Crystal  Space group  Method  Reflectance at 450 nm [%]  Reflectance at 550 nm [%]  Reflectance at 633 nm [%]  Reflectance at 650 nm [%]
tetragonal La$_2$Sc$_2$Sb$_2$P  I4/mmm  r2SCAN+rVV10  35  36  33  32